DFT results

short-circuited Mo(110)/Pca2_1-Hf$_{0.5}$Zr$_{0.5}$O$_{2}$(001)/Mo(110) heterostructure, 8 cation planes thick, ordered alloy, bcc Mo strained to fit the film, abrupt single-domain model, polarization counted from cubic fluorite, with 1 O added for each outermost cation at its top interface, polarized toward the top interface, planes counted from the interface that the polarization points away from; r2SCAN+rVV10 (remark: not checked against measurements); average cation Bader charge in cation layer 1 2.45 e; average cation Bader charge in cation layer 2 2.67 e; average cation Bader charge in cation layer 3 2.67 e; average cation Bader charge in cation layer 4 2.67 e; average cation Bader charge in cation layer 5 2.67 e; average cation Bader charge in cation layer 6 2.67 e
short-circuited Ru(0001)/Pca2_1-Hf$_{0.5}$Zr$_{0.5}$O$_{2}$(111)/Ru(0001) heterostructure, 6 cation planes thick, ordered alloy, hcp Ru strained to fit the film, abrupt single-domain model, polarization counted from cubic fluorite, with 1/2 O removed for each outermost cation at its top interface, polarized away from the top interface, planes counted from the interface that the polarization points away from; r2SCAN+rVV10 (remark: not checked against measurements); average cation Bader charge in cation layer 1 2.40 e; average cation Bader charge in cation layer 2 2.67 e; average cation Bader charge in cation layer 3 2.67 e; average cation Bader charge in cation layer 4 2.67 e; average cation Bader charge in cation layer 5 2.67 e; average cation Bader charge in cation layer 6 2.51 e
a shorted capacitor of tetragonal (P4mm) PbTiO3 (001) between Pt(001) electrodes, 13 cation planes thick, ending in TiO2, fcc Pt strained to fit the film, abrupt single-domain model, planes counted from the interface that the polarization points away from; r2SCAN+rVV10 (remark: not checked against measurements); average cation Bader charge in cation layer 1 2.23 e; average cation Bader charge in cation layer 2 1.44 e; average cation Bader charge in cation layer 3 2.29 e; average cation Bader charge in cation layer 4 1.43 e; average cation Bader charge in cation layer 5 2.29 e; average cation Bader charge in cation layer 6 1.43 e